Simulation summary

| formula | system | theory | remark | electronic reaction energy [eV] | reaction free energy with each gas at 1 bar (200 °C) [eV] | reaction free energy with each gas at 1 bar (300 °C) [eV] | reaction free energy with each gas at 1 bar (400 °C) [eV] |
|---|---|---|---|---|---|---|---|
| reaction 5 Ti(N(CH3)2)2Cl2(g) + 11 Si2Cl6(g) → Ti5Si3(s) + 19 SiCl4(g) + 10 CH3NCH2(g) + 5 H2(g) | - | rev-vdW-DF2 | this method missed its lab check, putting depositions too far uphill | 16.30 | 3.70 | 1.54 | -0.61 |
| deposition of solid W by W(C6H6)2(g) + 6 H2O2(g) → W(s) + C6H6(g) + 6 CO2(g) + 9 H2(g) | - | RPBE//rev-vdW-DF2 | this method missed its lab check, putting depositions too far uphill | -18.71 | -25.54 | -26.61 | -27.70 |
| the reaction Pt(CH3)2(cod)(g) + 5/2 chd(g) → Pt(s) + 7/2 C6H6(g) + C2H4(g) + C2H2(g) + 11/2 H2(g) | chd: 1,3-cyclohexadiene, cod: 1,5-cyclooctadiene | optB88-vdW//rev-vdW-DF2 | this method missed its lab check, putting depositions too far uphill | 2.59 | -3.40 | -4.39 | -5.39 |
| the reaction Rh(MeCp)(chd)(g) + 15/2 H2(g) → Rh(s) + C6H6(g) + 6 CH4(g) | chd: 1,3-cyclohexadiene | RPBE//rev-vdW-DF2 | this method missed its lab check, putting depositions too far uphill | -7.59 | -6.11 | -6.03 | -5.91 |
| the reaction 1/2 [Al(CH3)2Cl]2(g) + 1/4 [CuCl]4(g) → Cu(s) + Al(CH3)Cl2(g) + CH3(g) | - | r2SCAN+rVV10//rev-vdW-DF2 | this method missed its lab check, putting depositions too far uphill | 1.06 | 0.07 | -0.11 | -0.29 |
| reaction Co(tmeda)Cl2(g) + CH3OH(g) → Co(s) + CH3N(CH3)CHCHN(CH3)CH3(g) + HCHO(g) + H2(g) + 2 HCl(g) | tmeda: tetramethylethylenediamine | rev-vdW-DF2 | this method missed its lab check, putting depositions too far uphill | 2.81 | 0.28 | -0.13 | -0.54 |
| reaction Ir(CH2CHCHCH2)Cp(g) → Ir(s) + 9/2 C2H2(g) + H2(g) | - | rev-vdW-DF2 | this method missed its lab check, putting depositions too far uphill | 8.86 | 4.81 | 4.08 | 3.35 |
| reaction Ru(Me-amd)2(CO)2(g) + 4 H2O(g) → Ru(s) + 4 HCN(g) + 6 CO(g) + 11 H2(g) | Me-amd: N,N'-dimethylacetamidinate | RPBE//rev-vdW-DF2 | this method missed its lab check, putting depositions too far uphill | 13.87 | 0.72 | -1.43 | -3.60 |